Computed values

Compound	Space group	Method	Theoretical density [g/cm³]	E_hull (compound itself excluded from the hull) [meV/atom]	E_coh per atom [eV atom⁻¹]	experiment
cristobalite-type BAsO4	-	DFT-r2SCAN	3.63	-60	5.23	density 3.64 g/cm³
CaAl2O4	I-4	DFT-r2SCAN	2.75	77	6.20	CaAl2O4 (phase not stated): density 2.981 g/cm³ (298 K, monoclinic)